- CH2CN(a) → CH2(a) + CN(a), CoSi(100), Co/Si termination: optB88-vdW//rev-vdW-DF2 (remark: the same calculation in rev-vdW-DF2 missed its lab check) E_TS − E_IS, with the adsorbed reactant as initial state 1.01 eV
- Zr2Al2O7 glass, reaction Al-O + HF → Al-F + H-O of one molecule with one Al-O bond, at one 1.75 Å bond picked for a low transition state, with the attacked Al bonded to 4 O, and the leaving O to 2 Al and 1 Zr at angles of 108° and 112° to the bond: r²SCAN+rVV10 (remark: a learned potential made the glass; other bonds change too; the molecule falls apart with no barrier; the attacked bond doesn't fully break) change in zero-point energy on reaction (from the free molecule and the empty glass) 0.12 eV
- 4H-SiC(0001), with one OH on each top Si atom, C atom (bonded to 3 H and O; one of 4 alike) of intact adsorbed Hf(OMe)4, coverage 1.02 per nm²: PBEsol ΔSCF on r²SCAN+rVV10 geometries (remark: not checked against measurements; an idealized termination) C 1s ΔBE vs. C bonded to 3 H and O in Hf(OMe)4 gas -1.40 eV
- CoCl2/Co(0001): r²SCAN+rVV10//rev-vdW-DF2 (remark: the same calculation in rev-vdW-DF2 missed its lab check) adsorption energy E_ads (negative = bound) -3.11 eV, formation energy relative to Co(s), HCl(g) and H2(g) -2.20 eV
- amorphous HfO2 surface bearing 6.7 OH groups per nm², reaction O-H* + HfCl4 → O-HfCl3* + HCl at a full inhibitor layer of trimethoxy(propyl)silane (bound by Si(nPr)(OMe)3 + H* → SiC5H13O2* + CH4O; 2.5 per nm²), less one molecule per cell,, 1.19 nm² cell: HSE06-D3(BJ)//r²SCAN+rVV10 (remark: not checked against measurements; one patch of a glass that a learned potential made) energy of the transition state with respect to the separated reactants -1.24 eV, barrier height measured from the adsorbed state 0.72 eV, ΔE_TS = E_TS(with inhibitor) − E_TS(without inhibitor), best site on each surface 0.52 eV, reaction energy with the products still adsorbed, referenced to the separated reactants -1.63 eV, overall reaction energy, separated reactants to separated products -1.21 eV
- cubic Laves phase ScAl2: DFT-PBEsol (remark: not checked against measurements) G/A (ballistic) across (001) 0.528 ×10¹⁵ S/m², G/A (ballistic) across (110) 0.545 ×10¹⁵ S/m², G/A (ballistic) across (111) 0.545 ×10¹⁵ S/m², mean ballistic G/A, averaged over all planes 0.543 ×10¹⁵ S/m²
- the gas-phase dissociative electron attachment e⁻ + Ru(CO)2(N2) → Ru(CO)(N2)⁻ + CO: B2GP-PLYP-D3(BJ)//ωB97X-D3(BJ) (remark: not checked against measurements) thermodynamic threshold energy at 0 K 0.50 eV
- rhombohedral AlLaO3, La monovacancy, charge -3, atom: O with 2 Al at 1.86 to 1.87 Å and 3 La at 2.59 to 2.66 Å, 2.7 Å from the defect: r²SCAN ΔSCF (remark: such values missed their lab check) ΔBE(O 1s) vs. defect-free bulk -0.59 eV, initial-state component of the oxygen 1s XPS chemical shift, referenced to the defect-free host -0.69 eV, core-hole screening component of the oxygen 1s XPS chemical shift vs. the defect-free crystal 0.10 eV
- La-P co-doped m-HfO2 (P21/c), 9.38 cat% La and 9.38 cat% P, stress-free, one quasi-random Hf26La3P3O64 cell: r²SCAN+rVV10 (remark: not checked against measurements) arithmetic mean of the Voigt and Reuss bulk moduli 147 GPa, arithmetic mean of the Voigt and Reuss shear moduli 69 GPa
- Zr-substituted In2O3 (Ia-3, 3.12% of In atoms replaced, dopant density 9.5×10²⁰ cm⁻³), periodic array of neutral dopants, site beside 6 O, at the undoped r2SCAN lattice, site symmetry 2, no spin-orbit coupling: HSE06 on r²SCAN geometries (remark: not checked against measurements; another form is close in energy, and other methods may prefer it) Fermi level relative to the conduction band minimum of the undoped host at the same electron concentration with a jellium background 1.230 eV
- pair of neutral S and Rb atoms in vacuum, lowest electronic state found, relative to the separate atoms: scalar-relativistic LDA (remark: not checked against measurements) potential energy of interaction with the atoms 1.8 Å apart 2.982 eV, potential energy of interaction with the atoms 2 Å apart -0.241 eV, potential energy of interaction with the atoms 2.2 Å apart -1.870 eV, potential energy of interaction with the atoms 2.4 Å apart -2.615 eV
- clean Si(001)-2×1, reaction Si3H8(g) → SiH(SiH3)2* + H* (dissociative adsorption) at neighbouring atoms of two dimers in one row (bare Ge and bare Ge), 2.36 nm² cell: rev-vdW-DF2//r²SCAN+rVV10 (remark: r2SCAN+rVV10 missed its lab check on barriers; a state with two lone dangling bonds may have a lower, spin-polarized form) ΔE‡ (from the adsorbed state) 0.52 eV, E_TS − E(separated reactants) -0.15 eV, reverse activation energy 1.31 eV, ΔE‡_overall, largest rise from any state to a subsequent one 0.52 eV
- Pt(111) with its terrace covered by 3.7 Cl per nm², etch step *PtCl + *Cl → PtCl2(g) (the Pt is an adatom, and takes Cl from the terrace), 1.07 nm² cell: RPBE//r²SCAN+rVV10 (remark: not checked against measurements; a higher saddle may lie on the way; its electronic state is in doubt; the open-shell product is less sure; the saddle may be that of another motion) max_(i<j) (E_j − E_i) along the reaction path, including desorption 1.40 eV
- bare (100) surface of MgO, etch step NF3(g) → F (on 1 Mg) + NF2 (on 3 Mg and 1 O) (NF3 breaking its N-F bond), 1.41 nm² cell: rev-vdW-DF2//r²SCAN+rVV10 (remark: not checked against measurements) reactant adsorption energy (negative if bound) -0.23 eV, E_rxn (product minus isolated reactants) -0.73 eV
- bare C54-TiSi2(001), butylphosphonic acid adsorbed, 1.57 nm² cell: transition-state theory on r²SCAN+rVV10 (remark: not checked against measurements; the slab has a lower form) Arrhenius parameter E_a of molecular desorption at 250 °C 2.35 eV, log10 of the prefactor of molecular desorption in s⁻¹ at 250 °C 20.2, log10 k_des (k_des in s⁻¹) for desorption of the intact molecule at 150 °C -7.8, log10 k_des (k_des in s⁻¹) for desorption of the intact molecule at 250 °C -2.5, log10 k_des (k_des in s⁻¹) for desorption of the intact molecule at 350 °C 1.2, log10 k_des (k_des in s⁻¹) for desorption of the intact molecule at 450 °C 3.8
- gas-phase dissociative ionization e⁻ + Sn(CH2Ph)Cl3 → Sn(CH2Ph)Cl2 + Cl⁺ + 2 e⁻: PBE0-D3(BJ)//ωB97X-D3(BJ) (remark: not checked against measurements) thermodynamic threshold energy at 0 K 16.54 eV
- cyclo[CH2CH2CH2CHCHCH]* → chd* + H* on Rh(211), chd: 1,3-cyclohexadiene: RPBE//rev-vdW-DF2 (remark: not checked against measurements) ΔE_rxn (species adsorbed separately) -0.14 eV
- free-standing (111) slab of monoclinic (P21/c) ZrO2 with 5 cation layers, with 4 × (O added as a peroxide) on each face per 49 Å² cell: r²SCAN+rVV10 (remark: not checked against measurements; the k-mesh can miss a band edge) depth of the bulk conduction band minimum below the mean vacuum level of the two faces 4.26 eV
- TiO2 in the rutile structure, (101) film strained 25% of the way to the lattice of RuO2, space group P21/c, the ideal rutile cell's axes: PBEsol on r²SCAN+rVV10 geometries (remark: not checked against measurements) mean Ti Born charge Z* parallel to a 6.35 e, bb component of the Born effective charge tensor averaged over Ti sites 6.28 e, mean cc component of the Born effective charge tensor of Ti 7.64 e, mean O Born charge Z* parallel to a -3.18 e, bb component of the Born effective charge tensor averaged over O sites -3.14 e, mean cc component of the Born effective charge tensor of O -3.82 e
- InGaZnO4 (amorphous, low density, 5.53 g/cm³), O atom (bonded to 2 In, 1 Ga and 1 Zn; 3.21 Å from the defect) at an O vacancy (charge 0; the missing O was bonded to 1 In, 1 Ga and 2 Zn; nearest metals In at 1.9 Å, Zn at 2.0 Å, Zn at 2.2 Å, Ga at 2.3 Å and Zn at 3.6 Å): DFT-r2SCAN (remark: not checked against measurements; a learned potential made the glass; with the core hole its sign may differ) initial-state O 1s binding energy relative to the average for oxygen in the defect-free film 0.11 eV, initial-state chemical shift of the O 1s XPS binding energy from the same atom's defect-free value -0.07 eV
- a-Si3N4 surface bearing 4.3 NH2 groups and 4.3 NH groups per nm², reaction N-H* + Ta(NtBu)(NMe2)3 → N-Ta(NHtBu)(NMe2)3* (Ta(NtBu)(NMe2)3 = (tert-butylimido)tris(dimethylamido)tantalum), 1.16 nm² cell: HSE06-D3(BJ)//r²SCAN+rVV10 (remark: not checked against measurements; its edge-sharing tetrahedra may be unusually reactive; one patch of a glass that a learned potential made; the slab has a lower form) reaction energy with the products still adsorbed, referenced to the separated reactants -1.50 eV
- AlMo3 (Pm-3n), bound H–vacancy pair, with the vacancy on the Mo site,, H next to 3 Mo and 1 Al: DFT-r2SCAN (remark: not checked against measurements) vacancy trapping energy of interstitial hydrogen neglecting zero-point energy (positive when trapping is favorable) 0.86 eV, E_b of interstitial H to the vacancy (with ZPE, E_b > 0 for attraction) 0.88 eV
- Mo3S3Br (R-3), r2SCAN structure: r²SCAN + spin-orbit coupling a-axis ρ₀λ figure of merit in the constant-mean-free-path approximation 38.4 ×10⁻¹⁶ Ω m², ρ₀λ product along c (constant mean free path approximation) 44.6 ×10⁻¹⁶ Ω m², product of bulk resistivity and electron mean free path ρ_0λ (constant λ, conductivity averaged over directions) 40.2 ×10⁻¹⁶ Ω m²
- TaC (Fm-3m), bound N–vacancy pair, with the vacancy on the C site,, N next to 6 Ta: DFT-r2SCAN nearest N–Ta separation 2.30 angstrom, distance from N to the nearest ideal C lattice site (vacant) 0.00 angstrom
- non-crystalline In–Ga–Zn oxide with [In]:[Ga]:[Zn] = 1:4:1, H atom (neighbours Ga at 2.20 Å (which has 3 O); nearest O at 2.68 and 2.76 Å; H at 0.771 Å) at an O vacancy holding two H (charge +1; as H2; the missing O was bonded to 3 Ga; nearest metals Ga at 1.9 Å, Ga at 2.4 Å, Ga at 2.8 Å, Ga at 3.0 Å and Ga at 3.2 Å): LAK on r²SCAN geometries (remark: not checked against measurements; a learned potential made the glass; this form is never the stable one in HSE06) A_iso(¹H) -54 MHz, principal ¹H hyperfine coupling constant of least magnitude -6.0 MHz, ¹H hyperfine interaction along the principal axis of second-strongest coupling -77.7 MHz, largest-magnitude eigenvalue of the ¹H hyperfine matrix -78.3 MHz
- Mo(100) + 1.3 S/nm² (adsorbed on the bare surface), reaction H2S(g) → S(surface) + H2(g), 0.79 nm² cell: rev-vdW-DF2//r²SCAN+rVV10 (remark: r2SCAN+rVV10 missed its lab check; a rebuilt layer, which a real surface needn't reach; r2SCAN+rVV10's magnetism here may be an artefact) coverage-averaged reaction energy, 0 → this coverage -3.43 eV
- Cu(111) with Bi in a quarter of its top layer: DFT-PBEsol (remark: the added element's arrangement is assumed) workfunction 3.99 eV
- NbCl5 + SiH2I2 → NbCl4I + SiH2ClI TS (ligand exchange, gas phase), singlet path: ωB97X-D3(BJ) magnitude of the imaginary vibrational frequency 120 cm^-1, sum of Hirshfeld charges on the atoms of the first reactant 0.01 e
- non-crystalline In–Ga–Zn oxide with [In]:[Ga]:[Zn] = 3:1:2, O atom (bonded to 2 In and 1 Ga at 1.88 to 2.13 Å), defect-free, quenched sample 7: DFT-r2SCAN (remark: such values missed their lab check; a learned potential made the glass) ¹⁷O quadrupole coupling constant (C_Q) 3.31 MHz, asymmetry η_Q of the quadrupole coupling tensor 0.35
- (101) face of alpha-cristobalite SiO2 carrying 4.9 hydroxyls per square nanometre as single silanols, C atom (in C8H12HfNO2; bonded to 3 H and N; one of 2 alike) of the adsorbed product of the step O-Hf(C5H5)(NMe2)2* + HCOOH → O-Hf(C5H5)(NMe2)(O2CH)* + HNMe2 (earlier: HfCp(NMe2)3 binds at O-H and loses NMe2 as HNMe2), coverage 0.61 per nm²: HSE06 ΔSCF on r²SCAN+rVV10 geometries (remark: its lab check passed, but had no case like this; the product may have lower forms) C 1s binding energy (referenced to the vacuum level of the adsorbate-free surface, calibrated to one measured line) 290.89 eV
- corundum (Al2O3), F at the O position complexed with an Al monovacancy, charge 0, spin 1, about C1 symmetry, nucleus: O with 3 Al at 1.87 to 1.94 Å, with the most spin, mean of 2 alike: DFT-HSE06 ¹⁷O principal hyperfine coupling constant (smallest in magnitude) 36.5 MHz, ¹⁷O A-tensor eigenvalue of intermediate magnitude 36.7 MHz, largest-magnitude principal value of the ¹⁷O hyperfine tensor -147 MHz, core spin-polarisation contribution to A_iso(¹⁷O) 51.2 MHz
- wurtzite BeO (P63mc), Mg on Be's site, charge -2, no free-carrier scattering, 1e20 defects/cm³: r²SCAN + T-matrix and Boltzmann transport (remark: this method missed its lab check on dopants that give free carriers) mean phonon-defect scattering rate at 3 THz (mass perturbation only) 0.16 ns⁻¹, mean phonon-defect scattering rate at 4 THz (mass perturbation only) 0.56 ns⁻¹, mean phonon-defect scattering rate at 6 THz (mass perturbation only) 4.3 ns⁻¹, mean phonon-defect scattering rate at 8 THz (mass perturbation only) 27 ns⁻¹, mean phonon-defect scattering rate at 12 THz (mass perturbation only) 46 ns⁻¹, mean phonon-defect scattering rate at 16 THz (mass perturbation only) 71 ns⁻¹